DFT results

Calculations on a (001) film of CoPt (about 9 Å thick ({311} on the underlying cubic axes), with Ni for the outermost Pt) with LDA yield a magnetization M of 1.14 Bohr magnetons per atom.
With LDA+U, we obtain for orthorhombic H2CrO2 (Cmc2_1, #36) (remark: not the ground state) a magnetization M of 0.80 Bohr magnetons per atom.